DFT results

Calculations on the N–As complex (N_O–As_Si) in quartz (SiO2) [P3_221, #154] (lowest-energy configuration for each charge state) with HSE06 (remark: the supercell may bias an open shell's anisotropy; not checked against measurements) yield a lowest principal value of the elastic dipole (positive if it expands the crystal) (charge +1, Fermi level at the valence band top) of -2.5 eV, a middle principal value of the elastic dipole (positive if it expands the crystal) (charge +1, Fermi level at the valence band top) of -1.3 eV and a highest principal value of the elastic dipole (positive if it expands the crystal) (charge +1, Fermi level at the valence band top) of 0.1 eV.